- Mo4ZrHfO16 (Pm): SevenNet-0+D3(BJ) (machine-learned potential) transverse wave speed c_T in a polycrystalline solid 2.374 km/s, elastic-constant Debye temperature T_D 299.7 K
- Co (P6/mmm), (0001)-oriented surface, 3.2 Å film: PBEsol specific surface energy 2.75 J/m2 [experiment: Co (phase not stated): mean surface energy 2.282 J/m² (high temperature, printed temperature unit doubtful)]
- Fe3Ge (Pm-3m), Li substituting for Fe, 1 in 24: MACE-MPA-0 (machine-learned potential) substitutional energy -0.07 eV
- Mn2Fe5Co (P-6m2), (11-20) surface, 3.7 Å film: PBEsol (remark: doubtful: the cells may differ in a second way, such as a distortion that only some of them made, so their differences needn't come from the stated change) net magnetic moment μ 2.42 μB per atom
- layered MoLiO2 (R-3m), (10-10)-oriented surface, 6.4 Å film: r2SCAN mean nearest-neighbour (NN) spacing 1.933 angstrom, slab thickness between the outermost nuclei 6.412 angstrom, shortest interatomic contact 1.736 angstrom
- Al6Ni5Pt (Cmmm), (010)-oriented surface, 18.5 Å film: LDA (remark: doubtful: it includes the strain energy of another functional's geometry) specific surface energy 1.90 J/m2
- PtSnO4, 2D form: mBEEF VBM depth below vacuum 7.82 eV
- Bi2RhCa (P4/nmm), (100)-oriented surface, 9.0 Å film: r2SCAN electronic DOS in a window of about ±0.2 eV centered on the Fermi energy 0.309 states/eV per atom